DFT results

At the r2SCAN and HSE06 level, Sr₃Gd₄O₉ (space group R3) (remark: signs depend on the cell's orientation) shows a piezoelectric strain coefficient (d11) of 1.1 pC/N, a piezoelectric strain coefficient (d14) of 2.8 pC/N, a piezoelectric strain coefficient (d15) of -7.0 pC/N, a piezoelectric strain coefficient (d22) of -0.6 pC/N, a piezoelectric strain coefficient (d31) of 1.1 pC/N and a piezoelectric strain coefficient (d33) of -3.8 pC/N.
At the r2SCAN level, Zr₂Pd₂AlSb (space group I4̄2d) (remark: signs depend on the cell's orientation) shows a piezoelectric strain coefficient (d14) of -4.4 pC/N and a piezoelectric strain coefficient (d36) of -3.8 pC/N.
At the PBEsol+U level, TiTaO₄ (space group I4₁md) (remark: signs depend on the cell's orientation) shows a piezoelectric strain coefficient (d15) of -3.3 pC/N, a piezoelectric strain coefficient (d31) of 0.3 pC/N and a piezoelectric strain coefficient (d33) of -1.2 pC/N.
At the r2SCAN level, LaTeF (space group P-6m2) (remark: signs depend on the cell's orientation) shows a piezoelectric strain coefficient (d22) of -4.0 pC/N.
According to r2SCAN, RbZnPO₄ (space group P2₁) (remark: signs depend on the cell's orientation) has a piezoelectric strain coefficient (d34) of -3.0 pC/N and a piezoelectric strain coefficient (d36) of -0.7 pC/N.
According to r2SCAN, Na₅WO₄N (space group Cmc2₁) (remark: signs depend on the cell's orientation) has a piezoelectric strain coefficient (d15) of 3.8 pC/N, a piezoelectric strain coefficient (d24) of -2.8 pC/N, a piezoelectric strain coefficient (d31) of 2.1 pC/N, a piezoelectric strain coefficient (d32) of 0.4 pC/N and a piezoelectric strain coefficient (d33) of -2.7 pC/N.
At the r2SCAN level, MgCd₇O₈ (space group P3m1) (remark: signs depend on the cell's orientation) shows a piezoelectric strain coefficient (d15) of -21.5 pC/N, a piezoelectric strain coefficient (d22) of 2.5 pC/N, a piezoelectric strain coefficient (d31) of -22.8 pC/N and a piezoelectric strain coefficient (d33) of 54.1 pC/N.
According to r2SCAN, YScO₂(O₂) (space group Cm) (remark: signs depend on the cell's orientation) has a piezoelectric strain coefficient (d31) of 2.1 pC/N, a piezoelectric strain coefficient (d32) of -2.0 pC/N, a piezoelectric strain coefficient (d33) of 0.2 pC/N and a piezoelectric strain coefficient (d35) of 1.0 pC/N.
At the r2SCAN+U and HSE06 level, BaCoTeO₆ (space group C2) (remark: signs depend on the cell's orientation) shows a piezoelectric strain coefficient (d14) of -0.6 pC/N, a piezoelectric strain coefficient (d16) of -3.8 pC/N, a piezoelectric strain coefficient (d21) of -3.4 pC/N, a piezoelectric strain coefficient (d22) of 3.4 pC/N, a piezoelectric strain coefficient (d23) of 0.3 pC/N and a piezoelectric strain coefficient (d25) of 6.2 pC/N.
At the r2SCAN+U and HSE06 level, FeGa₂(PO₄)₃ (space group C2) (remark: signs depend on the cell's orientation) shows a piezoelectric strain coefficient (d34) of 1.0 pC/N and a piezoelectric strain coefficient (d36) of -0.7 pC/N.
At the r2SCAN level, half-Heusler ScRhTe (remark: signs depend on the cell's orientation) shows a piezoelectric strain coefficient (d14) of -4.6 pC/N.
At the r2SCAN level, half-Heusler TiIrSb (remark: signs depend on the cell's orientation) shows a piezoelectric strain coefficient (d14) of -12.7 pC/N.